{"formula": "amorphous Sb27As20Te53", "xc": "r2SCAN+rVV10", "remark": "a learned potential made the glass; this method failed its lab check; its conductivities tend to be low", "600 K thermal conductivity by the Allen-Feldman (AF) method [W/mK]": 0.146}
{"formula": "a-Si0.47B0.34P0.19Ox", "xc": "r2SCAN+rVV10", "remark": "a learned potential made the glass; this method failed its lab check; its conductivities tend to be low", "600 K thermal conductivity by the Allen-Feldman (AF) method [W/mK]": 0.907}
{"formula": "amorphous Hf57Al31Si6Ti6 oxide", "xc": "r2SCAN+rVV10", "remark": "a learned potential made the glass; this method failed its lab check; its conductivities tend to be low", "600 K thermal conductivity by the Allen-Feldman (AF) method [W/mK]": 1.04}
{"formula": "a-Ge–Te–S (19 at.% Ge, 74 at.% Te and 7 at.% S)", "xc": "r2SCAN+rVV10", "remark": "a learned potential made the glass; this method failed its lab check; its conductivities tend to be low", "600 K thermal conductivity by the Allen-Feldman (AF) method [W/mK]": 0.123}